Calculated properties

crystal	symmetry	method	result
tetragonal CaFe4Si6	I-42m	DFT-r2SCAN	conduction-band density-of-states effective mass 4.4 mₑ; electron effective density of states (Nc) at 300 K 2.3e+20 cm^-3; energy distance to the next-lowest conduction band with the same spin orientation 0.08 eV; m_h 2.1 mₑ; valence-band density-of-states effective mass 3.9 mₑ; N_v at 300 K 2e+20 cm^-3
trigonal Cs2Zr(AsO4)2	P-3	DFT-r2SCAN	conduction-band density-of-states effective mass 0.75 mₑ; electron effective density of states (Nc) at 300 K 1.6e+19 cm^-3; E_CB2 − E_CB1 0.43 eV; m_h 23 mₑ; valence-band density-of-states effective mass 28 mₑ; N_v at 300 K 3.7e+21 cm^-3
NaAlP	C2/m	DFT-r2SCAN	conduction-band density-of-states effective mass 0.97 mₑ; electron effective density of states (Nc) at 300 K 2.4e+19 cm^-3; E_CB2 − E_CB1 0.95 eV; m_h 0.78 mₑ; valence-band density-of-states effective mass 1.3 mₑ; N_v at 300 K 3.8e+19 cm^-3
tetragonal HgFe(SCN)4	I-4	DFT-r2SCAN	conduction-band density-of-states effective mass 1.4 mₑ; electron effective density of states (Nc) at 300 K 4.2e+19 cm^-3; energy distance to the next-lowest conduction band with the same spin orientation 0.57 eV; energy offset to the CBM of the other spin channel 0.67 eV; m_h 5.6 mₑ; valence-band density-of-states effective mass 9.2 mₑ
PrOF	R-3m	DFT-r2SCAN	conduction-band density-of-states effective mass 4.7 mₑ; electron effective density of states (Nc) at 300 K 2.5e+20 cm^-3; E_CB2 − E_CB1 1.39 eV; m_h 2.6 mₑ; valence-band density-of-states effective mass 7.9 mₑ; N_v at 300 K 5.6e+20 cm^-3
C2H8AsNO6	P21/c	r²SCAN+rVV10	conduction-band density-of-states effective mass 0.88 mₑ; electron effective density of states (Nc) at 300 K 2.1e+19 cm^-3; E_CB2 − E_CB1 0.00 eV; m_h 16 mₑ; valence-band density-of-states effective mass 7.9 mₑ; N_v at 300 K 5.6e+20 cm^-3
monoclinic Na4PdGeO6	C2	DFT-r2SCAN	conduction-band density-of-states effective mass 6.1 mₑ; electron effective density of states (Nc) at 300 K 3.8e+20 cm^-3; E_CB2 − E_CB1 0.29 eV; m_h 6.5 mₑ; valence-band density-of-states effective mass 9.4 mₑ; N_v at 300 K 7.3e+20 cm^-3
orthorhombic SrMnF4	Cmcm	r²SCAN+U	conduction-band density-of-states effective mass 0.61 mₑ; electron effective density of states (Nc) at 300 K 1.2e+19 cm^-3; energy distance to the next-lowest conduction band with the same spin orientation 1.83 eV; m_h 13 mₑ; valence-band density-of-states effective mass 18 mₑ; N_v at 300 K 2e+21 cm^-3
C4H8AsOPS2	P-1	r²SCAN+rVV10	conduction-band density-of-states effective mass 2.7 mₑ; electron effective density of states (Nc) at 300 K 1.1e+20 cm^-3; E_CB2 − E_CB1 0.01 eV; m_h 4.7 mₑ; valence-band density-of-states effective mass 6.2 mₑ; N_v at 300 K 3.8e+20 cm^-3
C12H22CoO6	P-1	r²SCAN+rVV10	conduction-band density-of-states effective mass 14 mₑ; electron effective density of states (Nc) at 300 K 1.3e+21 cm^-3; energy distance to the next-lowest conduction band with the same spin orientation 0.23 eV; energy offset to the CBM of the other spin channel 0.28 eV; valence-band density-of-states effective mass 13 mₑ; N_v at 300 K 1.1e+21 cm^-3
monoclinic NiFeSe4	P2_1/c	DFT-r2SCAN	conduction-band density-of-states effective mass 0.53 mₑ; electron effective density of states (Nc) at 300 K 9.7e+18 cm^-3; energy distance to the next-lowest conduction band with the same spin orientation 0.38 eV; m_h 1.9 mₑ; valence-band density-of-states effective mass 5.4 mₑ; N_v at 300 K 3.2e+20 cm^-3
monoclinic BaMnP2O7	P2_1/c	r²SCAN+U	conduction-band density-of-states effective mass 0.61 mₑ; electron effective density of states (Nc) at 300 K 1.2e+19 cm^-3; energy distance to the next-lowest conduction band with the same spin orientation 0.40 eV; valence-band density-of-states effective mass 26 mₑ; N_v at 300 K 3.3e+21 cm^-3; energy separation to the next valence band of the same spin 0.00 eV
monoclinic CrH2P3O10	P2_1/c	r²SCAN+U	conduction-band density-of-states effective mass 12 mₑ; electron effective density of states (Nc) at 300 K 1e+21 cm^-3; energy distance to the next-lowest conduction band with the same spin orientation 0.00 eV; energy offset to the CBM of the other spin channel 0.86 eV; m_h 14 mₑ; valence-band density-of-states effective mass 8.6 mₑ
triclinic ZnCo(PO4)(OH)	P-1	r²SCAN+U	conduction-band density-of-states effective mass 7.5 mₑ; electron effective density of states (Nc) at 300 K 5.2e+20 cm^-3; energy distance to the next-lowest conduction band with the same spin orientation 0.04 eV; m_h 9.6 mₑ; valence-band density-of-states effective mass 12 mₑ; N_v at 300 K 1e+21 cm^-3
rhombohedral Cs8Ga11Cl	R-3c	DFT-r2SCAN	conduction-band density-of-states effective mass 2.9 mₑ; electron effective density of states (Nc) at 300 K 1.2e+20 cm^-3; E_CB2 − E_CB1 0.12 eV; m_h 3.3 mₑ; valence-band density-of-states effective mass 4.4 mₑ; N_v at 300 K 2.3e+20 cm^-3
orthorhombic UO2(NO3)2·6H2O	Cmc2_1	r²SCAN+rVV10	conduction-band density-of-states effective mass 45 mₑ; electron effective density of states (Nc) at 300 K 7.6e+21 cm^-3; E_CB2 − E_CB1 0.00 eV; m_h 41 mₑ; valence-band density-of-states effective mass 17 mₑ; N_v at 300 K 1.7e+21 cm^-3
monoclinic Ca3UN4	P2/c	DFT-r2SCAN	conduction-band density-of-states effective mass 3.7 mₑ; electron effective density of states (Nc) at 300 K 1.8e+20 cm^-3; E_CB2 − E_CB1 0.29 eV; m_h 8.1 mₑ; valence-band density-of-states effective mass 11 mₑ; N_v at 300 K 9.6e+20 cm^-3
tetragonal Na2GaAlTe4	I-4	r²SCAN+rVV10	conduction-band density-of-states effective mass 1.1 mₑ; electron effective density of states (Nc) at 300 K 2.7e+19 cm^-3; E_CB2 − E_CB1 0.91 eV; m_h 0.58 mₑ; valence-band density-of-states effective mass 0.59 mₑ; N_v at 300 K 1.1e+19 cm^-3
Pb2Te3	C2/c	r²SCAN+rVV10	conduction-band density-of-states effective mass 1.3 mₑ; electron effective density of states (Nc) at 300 K 3.8e+19 cm^-3; E_CB2 − E_CB1 0.29 eV; m_h 0.30 mₑ; valence-band density-of-states effective mass 1.3 mₑ; N_v at 300 K 3.8e+19 cm^-3
cubic Cs6CdBr8	Fm-3m	r²SCAN+rVV10	conduction-band density-of-states effective mass 0.53 mₑ; electron effective density of states (Nc) at 300 K 9.8e+18 cm^-3; E_CB2 − E_CB1 1.64 eV; m_h 13 mₑ; valence-band density-of-states effective mass 24 mₑ; N_v at 300 K 3e+21 cm^-3
K3NdP2S8	P21/c	r²SCAN+rVV10	conduction-band density-of-states effective mass 2.7 mₑ; electron effective density of states (Nc) at 300 K 1.1e+20 cm^-3; E_CB2 − E_CB1 0.00 eV; m_h 1.4 mₑ; valence-band density-of-states effective mass 3.3 mₑ; N_v at 300 K 1.5e+20 cm^-3
triclinic Na3TiP3O9N	P1	r²SCAN+U	conduction-band density-of-states effective mass 11 mₑ; electron effective density of states (Nc) at 300 K 9e+20 cm^-3; energy distance to the next-lowest conduction band with the same spin orientation 0.00 eV; energy offset to the CBM of the other spin channel 0.63 eV; valence-band density-of-states effective mass 15 mₑ; N_v at 300 K 1.5e+21 cm^-3
monoclinic K3NaCe2S6	C2/m	r²SCAN+rVV10	conduction-band density-of-states effective mass 25 mₑ; electron effective density of states (Nc) at 300 K 3.2e+21 cm^-3; E_CB2 − E_CB1 0.00 eV; m_h 4.1 mₑ; valence-band density-of-states effective mass 13 mₑ; N_v at 300 K 1.2e+21 cm^-3
NaVH3BP2O10	C2/c	r²SCAN+U	conduction-band density-of-states effective mass 17 mₑ; electron effective density of states (Nc) at 300 K 1.7e+21 cm^-3; energy distance to the next-lowest conduction band with the same spin orientation 1.29 eV; valence-band density-of-states effective mass 19 mₑ; N_v at 300 K 2e+21 cm^-3; energy separation to the next valence band of the same spin 0.31 eV